crystal & case & functional & remark & result \\
\hline
adlayer of C$_{2}$H$_{5}$ on Al-terminated γ-TiAl(110) & in-plane cell area 1.37 nm² & optB88-vdW//rev-vdW-DF2 & not checked against measurements & mean formation energy per adsorbate (0.7 per nm², against CH4(g) and H2(g)) 1.18 eV \\
2×1-reconstructed Si(001) with unrebonded SB steps, otherwise H-terminated & reaction AsH2* + H* → AsH* + H2(g) (elimination from an adsorbed fragment; the group's H leaves with the other site's H, and its As atom bonds to that site) at two neighbouring atoms of a step's edge (Si-AsH2 and Si-H), A = 4.73 nm² per surface cell & r²SCAN+rVV10 & - & length of the new As-Si bond in the product 2.49 Å \\